Simulation summary

[r2SCAN] ordered ZnTe₀.₇₅Se₀.₂₅ (space group #215), inner-shell 3d electrons of Te atoms, reference: NiTe2, in space group 164: binding energy below the valence band edge = 572.25 eV, BE shift = -0.37 eV, initial-state core-level shift = -1.42 eV, final-state contribution to the core-level shift = 1.04 eV
[r2SCAN] chalcopyrite CuAlS₂, inner-shell 2p electrons of Al atoms, reference: aluminium, in space group 225: binding energy below the valence band edge = 73.99 eV, BE shift = 1.29 eV, initial-state core-level shift = 0.25 eV, final-state contribution to the core-level shift = 1.04 eV
[HSE06] CdZn₂S₃ (space group #9), inner-shell 3d5/2 electrons of Cd atoms: binding energy below the valence band edge = 401.46 eV
[r2SCAN] Sr₂SnO₄ (space group #138), inner-shell 3d electrons of Sr atoms, reference: strontium, in space group 225: binding energy below the valence band edge = 131.24 eV, BE shift = -2.96 eV, initial-state core-level shift = -4.70 eV, final-state contribution to the core-level shift = 1.74 eV
[HSE06] TlCaCo₂Cl₈ (space group #2), inner-shell 2p3/2 electrons of Ca atoms: binding energy below the valence band edge = 344.21 eV
[r2SCAN] monoclinic BiScO₃, inner-shell 2p electrons of Sc atoms, reference: scandium, in space group 194: binding energy below the valence band edge = 398.56 eV, BE shift = 0.26 eV, initial-state core-level shift = -2.19 eV, final-state contribution to the core-level shift = 2.46 eV
[HSE06] Ca2SnO4 (space group Pbam), O 1s core level: binding energy below the valence band edge = 526.13 eV
[r2SCAN] WMoS4 (space group Amm2), S 2p core level, reference: 2H-TaS2, in space group 194: binding energy below the valence band edge = 161.93 eV, BE shift = 1.12 eV, initial-state core-level shift = 0.83 eV, final-state contribution to the core-level shift = 0.29 eV
[HSE06] eulytine (Bi₄Si₃O₁₂), inner-shell 4f7/2 electrons of Bi atoms: binding energy below the valence band edge = 155.61 eV
[r2SCAN] Ca2CrNbO6 (space group P21/c), Nb 3d core level, reference: niobium, in space group 229: binding energy below the valence band edge = 205.69 eV, BE shift = 3.39 eV, initial-state core-level shift = 1.87 eV, final-state contribution to the core-level shift = 1.51 eV
[r2SCAN] ordered In₀.₇₅Al₀.₂₅Sb (space group #215), inner-shell 2p electrons of Al atoms, reference: aluminium, in space group 225: binding energy below the valence band edge = 73.07 eV, BE shift = 0.37 eV, initial-state core-level shift = 0.06 eV, final-state contribution to the core-level shift = 0.31 eV
[r2SCAN] Ag₂Se (space group #62), inner-shell 3d electrons of Ag atoms, reference: silver, in space group 225: binding energy below the valence band edge = 367.98 eV, BE shift = -0.32 eV, initial-state core-level shift = -0.83 eV, final-state contribution to the core-level shift = 0.52 eV
[r2SCAN] Ba3P4 (space group Fdd2), P 2p core level, reference: CoP, in space group 62: binding energy below the valence band edge = 127.96 eV, BE shift = -1.54 eV, initial-state core-level shift = -1.98 eV, final-state contribution to the core-level shift = 0.44 eV
[r2SCAN] orthorhombic Ru₂Si₃, inner-shell 3d electrons of Ru atoms, reference: ruthenium, in space group 194: binding energy below the valence band edge = 279.93 eV, BE shift = -0.07 eV, initial-state core-level shift = -0.61 eV, final-state contribution to the core-level shift = 0.55 eV
[r2SCAN] ilmenite ZnSnO₃, inner-shell 2p electrons of Zn atoms, reference: zinc, in space group 194: binding energy below the valence band edge = 1019.43 eV, BE shift = -2.37 eV, initial-state core-level shift = -4.61 eV, final-state contribution to the core-level shift = 2.24 eV
[r2SCAN] clinopyroxene ZnSiO3 (space group C2/c), Zn 2p core level, reference: zinc, in space group 194: binding energy below the valence band edge = 1019.77 eV, BE shift = -2.03 eV, initial-state core-level shift = -4.62 eV, final-state contribution to the core-level shift = 2.59 eV
[r2SCAN] ZnInGaO₄ (space group #63), inner-shell 2p electrons of Zn atoms, reference: zinc, in space group 194: binding energy below the valence band edge = 1020.01 eV, BE shift = -1.79 eV, initial-state core-level shift = -3.87 eV, final-state contribution to the core-level shift = 2.07 eV
[HSE06] brannerite-type ZnV₂O₆ (space group #12), inner-shell 1s electrons of O atoms: binding energy below the valence band edge = 526.67 eV
[HSE06] calciotantite (CaTa₄O₁₁), inner-shell 4f7/2 electrons of Ta atoms: binding energy below the valence band edge = 22.71 eV
[HSE06] SrV₄O₉ (space group #85), inner-shell 1s electrons of O atoms: binding energy below the valence band edge = 528.07 eV
[HSE06] GeSe₂ (space group #43), inner-shell 3d5/2 electrons of Se atoms: binding energy below the valence band edge = 52.53 eV
[r2SCAN] trirutile ZnTa₂O₆, inner-shell 1s electrons of O atoms, reference: IrO2, in space group 136: binding energy below the valence band edge = 528.27 eV, BE shift = -1.73 eV, initial-state core-level shift = -3.13 eV, final-state contribution to the core-level shift = 1.40 eV
[r2SCAN+U] Zn2Mo3O8 (space group P63mc), O 1s core level: binding energy below the valence band edge = 529.16 eV
[r2SCAN] Cs₂Zr(IO₃)₆ (space group #148), inner-shell 3d electrons of Cs atoms, reference: caesium, in space group 229: binding energy below the valence band edge = 722.08 eV, BE shift = -4.52 eV, initial-state core-level shift = -5.91 eV, final-state contribution to the core-level shift = 1.39 eV